a-InGaZnO$_{4}$ at a low density of 4.75 g/cm³, In atom (bonded to 5 O at 2.01 to 2.42 Å), defect-free, melt-quenched sample 5 by LAK on r²SCAN geometries (remark: such values missed their lab check, which had only other elements; a learned potential made the glass) → nuclear quadrupole interaction constant C_Q(¹¹⁵In) 283 MHz